With GGA-PBEsol, we obtain for the Σ15 (5-12)[11-2] symmetric tilt grain boundary in fcc Cu (remark: the same calculation in r2SCAN missed its lab check) a grain boundary energy of 0.988 J/m².